At the B3LYP-D4/C-PCM level, the aqueous cleavage of the Sn-O bond of Sn(OH)3-OIn(OH)2(H2O) (a cluster model of an oxide of In, Ga, Zn or Sn, such as IGZO or ITO) by HF (extra explicit waters: 3, etchant: 1 M, path: new group binds to the metal first) (remark: this method missed its lab check; the metal has fewer neighbors than in many solids, so may react far more easily than its film; the metal may hold too few waters; ωB97M-V's barriers on metals are below measured ones; forms with a further bridge, which can be much lower, were left out) shows a Gibbs energy rise at 25 °C (between the two points that set ωB97M-V's barrier) of 50.0 kJ/mol.